| crystal | space group | observed | theory | result |
|---|---|---|---|---|
| I1 Mo1 O6 Rb1 | Pna21 | - | r2SCAN shifted to the HSE06 gap | refractive index for 589 nm light polarised parallel to the a-axis 2.15; refractive index for 589 nm light polarised parallel to the b-axis 2.05; n_c(589 nm) 2.05 |
| Bi4 O11 V2 | Cm | Bi2VO5.5 (alloy): refractive index 2.42 (visible range, exact wavelength not stated; sol-gel film annealed at 650 C, spectroscopic ellipsometry) | r2SCAN shifted to the HSE06 gap | principal refractive index at 589 nm (16° from a) 2.40; principal index of refraction at λ = 589 nm with vibration direction 14° from c 2.43; refractive index for 589 nm light polarised parallel to the b-axis 2.43 |
| F6 Ni1 Rb1 Rh1 | P312 | - | r2SCAN+U shifted to the HSE06 gap | ordinary refractive index at 589 nm 1.53; n_c(589 nm) 1.50 |
| Pb2 Pu1 Rb3 S6 | C2/m | - | r2SCAN+rVV10 shifted to the HSE06 gap | principal index of refraction at λ = 589 nm with vibration direction 27° from c 2.43; n(589 nm) at 27° from the b axis 2.56; refractive index at 589 nm nearly normal to the bc plane 2.62 |
| Au1 Ba1 Se3 Y1 | Cmcm | - | r2SCAN+rVV10 shifted to the HSE06 gap | refractive index for 589 nm light polarised parallel to the a-axis 3.03; refractive index for 589 nm light polarised parallel to the b-axis 2.90; n_c(589 nm) 3.01 |
| Cl2 Cu2 O5 Te2 | P-4 | - | r2SCAN shifted to the HSE06 gap | ordinary refractive index at 589 nm 2.00; n_c(589 nm) 2.14 |
| B2 O6 Rb3 Tm1 | P-3m1 | - | r2SCAN shifted to the HSE06 gap | ordinary refractive index at 589 nm 1.68; n_c(589 nm) 1.63 |
| SiB3 | Imma | - | r2SCAN shifted to the HSE06 gap | refractive index for 589 nm light polarised parallel to the a-axis 3.71; refractive index for 589 nm light polarised parallel to the b-axis 3.45; n_c(589 nm) 3.01 |
| Cl6 Pb1 Zr1 | C2/m | - | r2SCAN+rVV10 shifted to the HSE06 gap | refractive index for 589 nm light polarised parallel to the b-axis 1.96; principal index of refraction at λ = 589 nm with vibration direction 24° from c 2.07; principal refractive index at 589 nm (39° from a) 2.14 |
| Cl6 Fe1 | P-1 | - | r2SCAN+U+rVV10 shifted to the HSE06 gap | principal index of refraction at λ = 589 nm with vibration direction 27° from c 2.76; principal refractive index at 589 nm (24° from a) 1.88; n(589 nm) at 22° from the b axis 2.37 |
| Cl6 K1 Li2 Sb1 | R-3 | - | r2SCAN+rVV10 shifted to the HSE06 gap | ordinary refractive index at 589 nm 1.91; n_c(589 nm) 1.86 |
| In1 P3 Sr3 | Cmce | - | r2SCAN+rVV10 shifted to the HSE06 gap | refractive index for 589 nm light polarised parallel to the a-axis 3.30; refractive index for 589 nm light polarised parallel to the b-axis 3.13; n_c(589 nm) 3.10 |
| C4H12F2Ga2N2O8P2 | P-1 | - | r2SCAN+rVV10 shifted to the HSE06 gap | n(589 nm) at 29° from the b axis 1.62; principal index of refraction at λ = 589 nm with vibration direction 7° from c 1.62; principal refractive index at 589 nm (25° from a) 1.63 |
| Cl6 In1 Li1 Mg1 | P-31c | - | r2SCAN shifted to the HSE06 gap | ordinary refractive index at 589 nm 1.80; n_c(589 nm) 1.78 |
| Fr2 N2 O5 | Ima2 | - | r2SCAN shifted to the HSE06 gap | refractive index for 589 nm light polarised parallel to the a-axis 1.63; refractive index for 589 nm light polarised parallel to the b-axis 1.70; n_c(589 nm) 1.58 |
| Ba1 Mg2 Se4 Zn1 | Cmcm | - | r2SCAN+rVV10 shifted to the HSE06 gap | refractive index for 589 nm light polarised parallel to the a-axis 2.57; refractive index for 589 nm light polarised parallel to the b-axis 2.55; n_c(589 nm) 2.57 |